First-principles data

| Crystal | Space group | System | Theory | Remark | Result |
|---|---|---|---|---|---|
| periclase (MgO) | - | native O interstitial, ground-state structure at each charge state q | DD-r2SCAN | not checked against measurements | charge-state transition level (0/−2) referenced to the VBM 6.23 eV; linear pressure coefficient of ε(0/-2) − E<sub>VBM</sub> 46 meV/GPa; ∂(E<sub>CBM</sub> − ε(0/-2))/∂P 19 meV/GPa |
| ferroelectric orthorhombic HfO<sub>2</sub> | - | H interstitial, spin magnetic moments of 1 and 0 μB in charge states 0 and -1, respectively, metastable in charge state 0 | r2SCAN | one charge is never the lowest (negative U); such values missed their lab check | emission FWHM at 0 K for electron capture in charge state 0 0.64 eV |
| bixbyite In<sub>2</sub>O<sub>3</sub> | - | Ca-for-In substitution, In site with C2 symmetry, charge state -1 | HSE06 | - | smallest eigenvalue of the on-site force-constant matrix of Ca 9.0 eV/Å²; on-site force constant of Ca along the intermediate principal axis 11.7 eV/Å²; on-site IFC of Ca (stiffest axis) 13.6 eV/Å² |
| hexagonal LuNiAl | P-62m | crystal structure from r2SCAN | r2SCAN + Boltzmann transport with a constant relaxation time | this method missed its lab check on Hall coefficients for a constant mean free path; a component's sign depends on the scattering that is assumed; so anisotropic that a polycrystal's value can lie far from the mean | initial slope dρ_H/dB of the ordinary Hall resistivity for B ∥ a at 295 K (negative if electron-like) 2.30 ×10⁻¹⁰ m³/C; low-field ordinary R<sub>H</sub> (295 K, H ∥ c) 0.405 ×10⁻¹⁰ m³/C; ordinary Hall coefficient R<sub>0</sub> in the weak-field limit at 295 K, averaged over directions (negative for electron-like carriers) 1.67 ×10⁻¹⁰ m³/C |